DFT results

Fe-doped monoclinic ZrO₂ (P21/c) with Fe on 12.5% of cation sites and charge-compensating vacancies on 3.12% of O sites, stress-free, one quasi-random Zr28Fe4O62 cell by r²SCAN+rVV10 -> mean net Bader charge of Fe 1.86 e, mean net Bader charge of Zr 2.67 e, mean net Bader charge of O -1.33 e